| compound | space group | method | result |
|---|---|---|---|
| Au2Rh2Y5 | Cmce | r²SCAN | electric field gradient V_zz at Au -17.0 ×10²¹ V/m²; η of the EFG at Au 0.24; unsigned quadrupole coupling constant (QCC) of Au 224 MHz; highest-frequency Au NQR line 113 MHz |
| Ca6PtRh | Amm2 | r2SCAN+rVV10 | electric field gradient V_zz at Pt 11.4 ×10²¹ V/m²; η of the EFG at Pt 0.48 |